Calculated properties

Compound & Case & Method & Remark & Result \\
\hline
freestanding Hf$_{0.5}$Zr$_{0.5}$O$_{2}$ membrane with (001) faces and 6 cation layers, derived from the polar oIII polymorph (Pca2_1) & 1 O removed per 26 Å² on each side and 2 F added for each one removed, polar axis along [001], Hf and Zr on alternating planes, faces identified by the as-cut polarization & r²SCAN on r²SCAN+rVV10 geometries & not checked against measurements; the film left that phase as it relaxed, and what it became depends on the search & excess energy per surface area (mean of both faces, relative to the crystal and free HF and H2O at 0 K) -0.217 J/m²; energy relative to the bulk monoclinic (P21/c) phase and free HF and H2O at 0 K -4.5 meV per cation; vacuum level at the polarization's positive face minus that at its negative face 0.00 eV \\
free-standing (111) slab of cubic (Fm-3m) ZrO$_{2}$ with 5 cation layers & per face and per 45 Å² cell: 2 O exchanged, each for 2 F & r²SCAN+rVV10 & not checked against measurements; the film left that phase as it relaxed, and what it became depends on the search & excess energy per surface area (mean of both faces, relative to the crystal and free HF and H2O at 0 K) -0.452 J/m²; energy relative to the bulk monoclinic (P21/c) phase and free HF and H2O at 0 K 12.0 meV per cation; magnitude of the difference between its faces' vacuum levels 0.00 eV \\
a free-standing (001) film of 6 cation layers cut from polar orthorhombic (Pca21) HfO2 & polar axis c, with 1 H2O taken up on each face per 26 Å² cell, faces named by its polarization as cut & PBEsol on r²SCAN+rVV10 geometries & not checked against measurements; the film left that phase as it relaxed, and what it became depends on the search & excess energy per surface area (mean of both faces, relative to the crystal and free H2O at 0 K) 0.416 J/m²; energy relative to the bulk monoclinic (P21/c) phase and free H2O at 0 K 173.4 meV per cation \\